First-principles data

At the transition-state theory on r2SCAN+rVV10 (no better than guessing on published processes) level, the initial uptake of pentakis(dimethylamido)tantalum after the inhibitor butanethiol (100 Pa; a layer with a one-molecule gap in each cell wherever it stays) on pristine Cu(111) compared to a-SiO<sub>2</sub> with a surface OH density of 4.1 per nm² (P<sub>prec</sub> = 10 Pa) (remark: this method missed its lab check on sticking probabilities; first steps on ideal surfaces, not a film's selectivity; one patch of a glass that a learned potential made; the limits are for a further step that takes 1 s or no time; the slab has a lower form; this approach missed its lab check on selectivity; uptake on Cu(111) is rough) shows a lower bound on the base-10 logarithm of the uptake rate on Cu(111) relative to SiO<sub>2</sub> at 150 °C of -41.9, a lower bound on the base-10 logarithm of the uptake rate on Cu(111) relative to SiO<sub>2</sub> at 250 °C of -35.0, an upper estimate of log10 of the uptake rate on Cu(111) relative to SiO<sub>2</sub> at 150 °C of -35.8 and an upper estimate of log10 of the uptake rate on Cu(111) relative to SiO<sub>2</sub> at 250 °C of -30.0.